First-principles data

Crystal, Symmetry, Functional, Result
Ca4AuAl, #11, r²SCAN, 5d orbital population per Au atom (occupied states) 9.9; normalized first moment of the occupied Au 5d projected density of states about EF -4.80 eV; 3p orbital population per Al atom (occupied states) 3.5; normalized first moment of the occupied Al 3p projected density of states about EF -1.01 eV
Sc3Ru2Ge, #123, r²SCAN, average net Bader charge per Sc atom 1.49 e; average net Bader charge per Ru atom -1.58 e; average net Bader charge per Ge atom -1.30 e